{"formula": "ZrHf2SSe5", "sg": "Cm, #8", "case": "(001)-plane biaxial strain: -1%", "xc": "r2SCAN+D3(BJ)", "energy difference ΔE with respect to the unstrained lattice [meV/atom]": 2.332, "average in-plane stress (tensile positive) [GPa]": -1.527}
{"formula": "CsRbNaAlH6", "sg": "F-43m", "case": "+0.5% biaxial strain in the (001) plane", "xc": "DFT (LDA)", "energy difference ΔE with respect to the unstrained lattice [meV/atom]": 0.139, "average in-plane stress (tensile positive) [GPa]": 0.313}